Computed values

[r²SCAN+rVV10] CO on the bare titanium (0001) surface, molecular adsorption, coverage 0.84 nm⁻² (remark: the slab's magnetism is unchecked; the slab's magnetism is probably much exaggerated; some Bader basins are ill defined): adsorbate net charge from Bader analysis = -1.94 e
[r²SCAN+rVV10] SiH2(NEt2)2 adsorbed on α-cristobalite SiO2(101) with 4.9 single silanols per nm², coverage 0.61 per nm², intact: adsorbate net charge from Bader analysis = 0.12 e, vacuum-level change caused by the adsorbate = -0.83 eV
[rev-vdW-DF2] RuO(acac) adsorbed on Ru(10-11), acac: acetylacetonate: q_ads (Bader) = -1.43 e, change in work function due to adsorption of one adsorbate per 0.93 nm² = -0.90 eV, highest harmonic vibrational frequency of the adsorbate = 3051 cm⁻¹
[r²SCAN+rVV10] Te(iPr)2 adsorbed on hydroxylated α-Al2O3(0001), with 15.3 bridging OH per nm², molecular adsorption, coverage 0.73 nm⁻²: adsorbate net charge from Bader analysis = 0.04 e, vacuum-level change caused by the adsorbate = -0.06 eV